Calculated properties

When p-type transport in pyrochlore-type Pd2In2O7 is calculated with HSE06 with spin–orbit coupling, the S at carrier concentration 1e+18 cm⁻³ and T = 600 K is 802 μV/K, the S at carrier concentration 1e+19 cm⁻³ and T = 600 K is 604 μV/K, the S at carrier concentration 1e+20 cm⁻³ and T = 600 K is 407 μV/K and the S at carrier concentration 1e+21 cm⁻³ and T = 600 K is 221 μV/K. When n-type carriers in Ru2B3 (space group P6_3/mmc, hexagonal) is calculated with r²SCAN with spin–orbit coupling (remark: The undoped crystal's own electrons and holes change the coefficient by 10 μV/K or more up to 10²¹ per cm³ at 300 K, up to 10²¹ at 600 K and up to 10²¹ at 900 K, and the second set's often at heavier doping and lower temperature too. Those values, of which some even have their sign reversed, hang on the overlap, and on giving electrons and holes the same relaxation time. r2SCAN can close a real gap), the S at carrier concentration 1e+18 cm⁻³ and T = 600 K is 4 μV/K, the S at carrier concentration 1e+19 cm⁻³ and T = 600 K is 4 μV/K and the S at carrier concentration 1e+20 cm⁻³ and T = 600 K is 4 μV/K. When holes in Cu2O (space group P21/m) is calculated with HSE06 with spin–orbit coupling, the S at carrier concentration 1e+18 cm⁻³ and T = 600 K is 150 μV/K, the S at carrier concentration 1e+19 cm⁻³ and T = 600 K is 321 μV/K, the S at carrier concentration 1e+20 cm⁻³ and T = 600 K is 155 μV/K and the S at carrier concentration 1e+21 cm⁻³ and T = 600 K is 71 μV/K. We ran HSE06 with spin–orbit coupling on p-type transport in LaMgB3O7 (space group Cmme, orthorhombic) and found that its S at carrier concentration 1e+18 cm⁻³ and T = 600 K is 834 μV/K, its S at carrier concentration 1e+19 cm⁻³ and T = 600 K is 635 μV/K, its S at carrier concentration 1e+20 cm⁻³ and T = 600 K is 438 μV/K and its S at carrier concentration 1e+21 cm⁻³ and T = 600 K is 246 μV/K. We ran r²SCAN with spin–orbit coupling on n-type carriers in Na5NpO6 (space group C2/m, monoclinic) (remark: The undoped crystal's own electrons and holes change the coefficient by 10 μV/K or more up to 10¹⁹ per cm³ at 600 K and up to 10²⁰ at 900 K, and the second set's often at heavier doping and lower temperature too. Those values, of which some even have their sign reversed, hang on the gap, and on giving electrons and holes the same relaxation time. r2SCAN usually makes a gap too narrow. HSE06 gives these bands a gap of 2.94 eV; The electrons are so heavy that they may hop rather than move in bands, which the calculation assumes) and found that its S at carrier concentration 1e+18 cm⁻³ and T = 600 K is 56 μV/K. We ran HSE06 with spin–orbit coupling on n-type carriers in Be2Sn2AsP3 (space group C2, monoclinic) and found that its S at carrier concentration 1e+18 cm⁻³ and T = 600 K is -560 μV/K, its S at carrier concentration 1e+19 cm⁻³ and T = 600 K is -363 μV/K, its S at carrier concentration 1e+20 cm⁻³ and T = 600 K is -181 μV/K and its S at carrier concentration 1e+21 cm⁻³ and T = 600 K is -81 μV/K. When electrons in LaPdSb (space group P63/mmc) is calculated with r²SCAN with spin–orbit coupling (remark: The undoped crystal's own electrons and holes change the coefficient by 10 μV/K or more up to 10²¹ per cm³ at 300 K, up to 10²¹ at 600 K and up to 10²¹ at 900 K, and the second set's often at heavier doping and lower temperature too. Those values, of which some even have their sign reversed, hang on the overlap, and on giving electrons and holes the same relaxation time), the S at carrier concentration 1e+19 cm⁻³ and T = 600 K is -7 μV/K. When p-type transport in LuCuS2 (space group P3m1, trigonal) is calculated with HSE06 with spin–orbit coupling, the S at carrier concentration 1e+18 cm⁻³ and T = 600 K is 664 μV/K, the S at carrier concentration 1e+19 cm⁻³ and T = 600 K is 466 μV/K, the S at carrier concentration 1e+20 cm⁻³ and T = 600 K is 274 μV/K and the S at carrier concentration 1e+21 cm⁻³ and T = 600 K is 107 μV/K. When electrons in CaPtO3 (space group Cmcm) is calculated with HSE06 with spin–orbit coupling, the S at carrier concentration 1e+18 cm⁻³ and T = 600 K is -768 μV/K, the S at carrier concentration 1e+19 cm⁻³ and T = 600 K is -570 μV/K, the S at carrier concentration 1e+20 cm⁻³ and T = 600 K is -372 μV/K and the S at carrier concentration 1e+21 cm⁻³ and T = 600 K is -184 μV/K. When p-type transport in Bi2SeS2 (space group R-3m, rhombohedral) is calculated with r²SCAN with spin–orbit coupling (remark: The undoped crystal's own electrons and holes change the coefficient by 10 μV/K or more up to 10¹⁹ per cm³ at 600 K and up to 10²⁰ at 900 K, and the second set's often at heavier doping and lower temperature too. Those values, of which some even have their sign reversed, hang on the gap, and on giving electrons and holes the same relaxation time. r2SCAN usually makes a gap too narrow. HSE06 gives these bands a gap of 0.62 eV), the S at carrier concentration 1e+18 cm⁻³ and T = 600 K is 63 μV/K. When holes in delafossite LaCuO2 (space group R-3m) is calculated with HSE06 with spin–orbit coupling, the S at carrier concentration 1e+18 cm⁻³ and T = 600 K is 842 μV/K, the S at carrier concentration 1e+19 cm⁻³ and T = 600 K is 643 μV/K, the S at carrier concentration 1e+20 cm⁻³ and T = 600 K is 445 μV/K and the S at carrier concentration 1e+21 cm⁻³ and T = 600 K is 247 μV/K. We ran r²SCAN with spin–orbit coupling on p-type transport in BaAuSe3 (space group P2_1/m, monoclinic) (remark: The undoped crystal's own electrons and holes change the coefficient by 10 μV/K or more up to 10²¹ per cm³ at 300 K, up to 10²¹ at 600 K and up to 10²¹ at 900 K, and the second set's often at heavier doping and lower temperature too. Those values, of which some even have their sign reversed, hang on the overlap, and on giving electrons and holes the same relaxation time. r2SCAN can close a real gap. HSE06 gives these bands no gap) and found that its S at carrier concentration 1e+21 cm⁻³ and T = 600 K is -8 μV/K. We ran HSE06 with spin–orbit coupling on electrons in Zn7P10 (space group Fdd2) and found that its S at carrier concentration 1e+21 cm⁻³ and T = 600 K is -73 μV/K. We ran HSE06 with spin–orbit coupling on holes in MgZn4Se5 (space group P3m1) and found that its S at carrier concentration 1e+18 cm⁻³ and T = 600 K is 570 μV/K, its S at carrier concentration 1e+19 cm⁻³ and T = 600 K is 375 μV/K, its S at carrier concentration 1e+20 cm⁻³ and T = 600 K is 202 μV/K and its S at carrier concentration 1e+21 cm⁻³ and T = 600 K is 79 μV/K. When holes in Cu2ZnSnSe4 (space group I-42m) is calculated with HSE06 with spin–orbit coupling, the S at carrier concentration 1e+18 cm⁻³ and T = 600 K is 585 μV/K, the S at carrier concentration 1e+19 cm⁻³ and T = 600 K is 407 μV/K, the S at carrier concentration 1e+20 cm⁻³ and T = 600 K is 225 μV/K and the S at carrier concentration 1e+21 cm⁻³ and T = 600 K is 99 μV/K. We ran r²SCAN with spin–orbit coupling on p-type transport in SrZnSn (space group P6_3/mmc, hexagonal) (remark: The undoped crystal's own electrons and holes change the coefficient by 10 μV/K or more up to 10²⁰ per cm³ at 300 K, up to 10²⁰ at 600 K and up to 10²⁰ at 900 K, and the second set's often at heavier doping and lower temperature too. Those values, of which some even have their sign reversed, hang on the overlap, and on giving electrons and holes the same relaxation time. r2SCAN can close a real gap. HSE06 gives these bands no gap) and found that its S at carrier concentration 1e+20 cm⁻³ and T = 600 K is -4 μV/K.